DFT results

Compound & System & Functional & Remark & Result \\
\hline
hydroxylated alpha-Al2O3 (0001) carrying 15.3 × 10¹⁴ bridging OH/cm² & band of the bend of OH bonded to two Al (the highest in wavenumber of 3 such; one mode per cell) at the reacting site after the step O-H* + SiMe3(NMe2) → O-SiMe3* + HNMe2, cell covering 1.4 square nanometres & r²SCAN+rVV10 & not checked against measurements; the product may have lower forms & IR intensity per cell with the field normal to the surface 0.8 km/mol \\
adsorbate-free Si(001)-(2x1) & band of the antisymmetric Ge-H stretch of GeH3 bonded to Si (2 modes per cell) at the reacting site after the step GeH4(g) → GeH3* + H* (at the two atoms of one dimer (bare Si and bare Si)), cell covering 2.4 square nanometres & DFT-PBEsol & not checked against measurements; the product may have lower forms & IR intensity per cell with the field normal to the surface 17 km/mol \\
α-cristobalite SiO2(101) surface with 4.9 single silanol groups per nm² & band of the antisymmetric Si-O stretch of O bonded to C and Si (mixed with the skeletal bend at Si bonded to C and three O; one mode per cell) at the reacting site after the step O-H* + SiPh(OMe)3 → O-SiPh(OMe)2* + MeOH, cell covering 1.6 square nanometres & DFT-PBEsol & not checked against measurements; the product may have lower forms; rough, from few k-points & infrared band strength per cell, summed over the two in-plane axes 190 km/mol \\
H-terminated Ge(110) (apart from the reaction site) & band of the antisymmetric deformation of CH3 bonded to Si (2 modes per cell) at the reacting site after the step SiH3CH3(g) → SiH2CH3* + H* (at two bonded surface atoms (bare Ge and bare Ge)), cell covering 1.4 square nanometres & rev-vdW-DF2 & not checked against measurements; the product may have lower forms & IR intensity per cell with the field normal to the surface 1.1 km/mol \\
AlN(10-10) slab with a single H adsorbed on every top-layer N and a single NH2 on every top-layer Al & band of the Hf-Cl stretch of Cl bonded to Hf (one mode per cell) at the reacting site after the step N-H* + HfCl4 → N-HfCl3* + HCl, cell covering 0.9 square nanometres & HSE06-D3(BJ) & not checked against measurements; the product may have lower forms; less sure, as it couples to atoms that were held & IR intensity per cell with the field normal to the surface 30 km/mol \\
bare monoclinic HfO2(-111) & band of the antisymmetric C-H stretch of CH3 bonded to N (the lower in wavenumber of 2 such; one mode per cell) at the reacting site after the step SiMe3(NMe2) → SiMe3* + NMe2*, 1.3 nm² cell & r²SCAN+rVV10 & not checked against measurements; the product may have lower forms & IR intensity per cell with the field normal to the surface 13 km/mol \\
otherwise clean GaN(10-10) & band of the Ga-H stretch of GaH bonded to three N (one mode per cell) at the reacting site before the step H* + H* → H2(g) (at two bonded surface atoms (Ga-H and N-H)), 1.3 nm² cell & rev-vdW-DF2 & not checked against measurements & IR intensity per cell with the field normal to the surface 48 km/mol \\
NH2/OH/NH-terminated amorphous Si2N2O (1.7, 3.4 and 3.4 groups/nm², respectively) & band of the antisymmetric Si-N stretch of NH bonded to two Si (mixed with the Si-O stretch of OH bonded to Si; 2 modes per cell), cell covering 1.2 square nanometres & DFT-PBEsol & not checked against measurements; one small patch, and a learned potential made the glass; rough, from few k-points & infrared band strength per cell, summed over the two in-plane axes 120 km/mol \\
H/Si0.5Ge0.5(100)-(2×1) with two H per dimer (one on each atom) & band of the umbrella of CH3 bonded to N (mixed with the antisymmetric deformation of CH3 bonded to N; 7 modes per cell) at the reacting site after the step Si-H* + Hf(NMe2)4 → Si-Hf(NMe2)3* + HNMe2, cell covering 1.2 square nanometres & rev-vdW-DF2 & not checked against measurements; one random arrangement of the alloy; the product may have lower forms & IR intensity per cell with the field normal to the surface 7.3 km/mol \\
ZnO(0001) (wurtzite, hydroxylated, bridging OH 5.6/nm²) & band of the symmetric Si-C stretch of CH3 bonded to Si (one mode per cell) at the reacting site after the step O-H* + SiMe3(NMe2) → O-SiMe3* + HNMe2, cell covering 1.1 square nanometres & DFT-PBEsol & not checked against measurements; the slab has an unscreened polarization field; the product may have lower forms & IR intensity per cell with the field normal to the surface 0.0 km/mol \\
(0001) face of beta-Si3N4 carrying 6.0 NH2 sites and 6.0 NH sites per nm² & band of the rock of CH3 bonded to C (mixed with the C-C stretch of CH2 bonded to C and Si; C-C stretch of CH3 bonded to C; the lower in wavenumber of 2 such; one mode per cell) at the reacting site after the step N-H* + Si(nPr)Cl3 → N-Si(nPr)Cl2* + HCl, cell covering 1.5 square nanometres & DFT-PBEsol & not checked against measurements; the product may have lower forms & IR intensity per cell with the field normal to the surface 0.0 km/mol \\
zinc-blende ZnS(110), with one H2S for each top Zn, a third of them split into SH and H & band of the rock of SH2 bonded to Zn (mixed with the bend of SH bonded to Zn; the lower in wavenumber of 2 such; 3 modes per cell), 1.2 nm² cell & DFT-PBEsol & not checked against measurements & IR intensity per cell with the field normal to the surface 1.8 km/mol \\
hydroxylated MgO(111), with 13.1 bridging OH per nm² & band of the O-H stretch of weakly hydrogen-bonded OH bonded to three Mg (one mode per cell) at the reacting site after the step O-H* + MoO2Cl2 → O-MoO2Cl* + HCl, cell covering 0.9 square nanometres & r²SCAN+rVV10 & not checked against measurements; the product may have lower forms & IR intensity per cell with the field normal to the surface 64 km/mol \\